Computed values

NbMoO₄(010) surface in Cmmm / band alignment (HSE06, as a correction to r2SCAN+U+rVV10) / HSE06 CBO vs. GaAs at the lowest-energy facet -0.50 eV / hole barrier height Φh from GaAs (HSE06, most stable facet) -0.08 eV / HSE06 limiting barrier height for carriers from GaAs -0.50 eV